Simulation summary

At the r²SCAN level, the (110) face of monoclinic indium germanate shows a surface energy σ of 0.97 J m-2.
According to r²SCAN, the (112) face of Fe$_2$CoAl (P4/nmm, no. 129) has a surface energy σ of 2.32 J m-2.
At the r²SCAN level, the (10-10) surface of Zn4InGaO7 (P63/mmc) shows a surface energy σ of 1.12 J m-2.
According to r²SCAN, the (42$\bar{1}$) face of Sc$_5$As$_2$ (C2/c, no. 15) has a surface energy σ of 1.19 J m-2.
At the r²SCAN level, the (021) face of CaMn$_3$Al$_9$ (C2/m, no. 12) shows a surface energy σ of 1.23 J m-2.
According to r²SCAN+rVV10, the (001) face of SrRhBi$_2$ (Immm, no. 71) has a surface energy σ of 0.72 J m-2.
At the r²SCAN level, the (001) face of monoclinic copper germanium sulfide (Cc, no. 9) (remark: may be polar) shows a surface energy σ of 0.40 J m-2.
According to r²SCAN, the (011) face of MnIr$_2$ (Immm, no. 71) has a surface energy σ of 2.41 J m-2.